AgCu₂PSe₄ (I4̄2m) by HLE17 → hole eff. mass (directional harmonic avg.) 0.343 m_e
yttrium silver lead sulfide YAgPb₂S₄ (P2/m) by WC (remark: doubtful) → hole eff. mass (directional harmonic avg.) 0.331 m_e
AgAuInAlS2Se2 (C2) by PBEsol+D3 (remark: doubtful) → hole eff. mass (directional harmonic avg.) 1.058 m_e
MgCN₂ (R3̄m), under an applied pressure of 4 GPa by GGA-PBEsol → hole eff. mass (directional harmonic avg.) 1.133 m_e
BiSb₃STe₅ (Pm) by r2SCAN+rVV10 → hole eff. mass (directional harmonic avg.) 0.126 m_e
YAgTeSe (Cmm2) by r2SCAN meta-GGA → hole eff. mass (directional harmonic avg.) 0.485 m_e, frequency of the highest optical mode at Γ in the computed cell 183.4 cm⁻¹
strontium calcium phosphide SrCa₂P₂ (P3̄m1) by mBEEF → hole eff. mass (directional harmonic avg.) 0.884 m_e
Al₆TeO₁₂ (R3̄) by r2SCAN meta-GGA → hole eff. mass (directional harmonic avg.) 1.166 m_e, shear modulus (VRH average) 123.5 GPa, polycrystalline Young's modulus (Hill) 315.2 GPa, elastic constant C11 404.1 GPa, elastic constant C12 140.2 GPa
Cd₃HgS₂Se₂ (Pmm2) by r2SCAN meta-GGA → hole eff. mass (directional harmonic avg.) 0.228 m_e
NaInTiF6 (P312) by MS-B86bl → hole eff. mass (directional harmonic avg.) 1.591 m_e
cesium mercury tin sulfide Cs₂HgSnS₄ (C2) by r2SCAN meta-GGA (remark: doubtful: two programs disagree under PBEsol) → hole eff. mass (directional harmonic avg.) 2.550 m_e
InAlB₂N₄ (Pmm2) by r2SCAN meta-GGA → hole eff. mass (directional harmonic avg.) 1.064 m_e
Tl₂MnCl₅Br (I4mm) by r2SCAN+rVV10 → hole eff. mass (directional harmonic avg.) 0.908 m_e, maximum atom-resolved spin moment 2.987 Bohr magnetons
half-Heusler LiAlSn by MS2 (remark: doubtful: the gap is so narrow that the bands may be inverted) → hole eff. mass (directional harmonic avg.) 0.132 m_e
Sr₄Br₃ClI₄ (P1) by DFT-LDA → hole eff. mass (directional harmonic avg.) 0.900 m_e
calcium silver selenide CaAg₂Se₂ (P3̄m1) by GGA-PBEsol → hole eff. mass (directional harmonic avg.) 0.195 m_e, shear modulus (VRH average) 24.19 GPa, polycrystalline Young's modulus (Hill) 64.08 GPa, elastic constant C11 96.44 GPa, elastic constant C12 48.13 GPa
CdYAsSe (R3m) by r2SCAN meta-GGA → hole eff. mass (directional harmonic avg.) 1.487 m_e
Zr3PtS4Se2Te2 (P1) by rev-vdW-DF2 (remark: doubtful: the gap is so narrow that the bands may be inverted) → hole eff. mass (directional harmonic avg.) 0.436 m_e
scandium indium aluminum nitride Sc₂InAl₂N₅ (R3̄m) by TASK → hole eff. mass (directional harmonic avg.) 0.635 m_e
CsKScBiS4 (P2/m) by r2SCAN+D3(BJ) → hole eff. mass (directional harmonic avg.) 0.821 m_e
Na₃H₂At (I4/mmm) by WC → hole eff. mass (directional harmonic avg.) 1.124 m_e
Pb₂SO (Pmc2₁) by r2SCAN+rVV10 → hole eff. mass (directional harmonic avg.) 0.667 m_e, frequency of the highest optical mode at Γ in the computed cell 437.9 cm⁻¹
InSiCN (P3m1) by GGA-PBEsol → hole eff. mass (directional harmonic avg.) 0.530 m_e, shear modulus (VRH average) 98.74 GPa, polycrystalline Young's modulus (Hill) 248.8 GPa, elastic constant C11 311.1 GPa, elastic constant C12 96.87 GPa
aluminum zirconium oxide Al₂ZrO₅ (Cmcm) by PBEsol+U → hole eff. mass (directional harmonic avg.) 1.142 m_e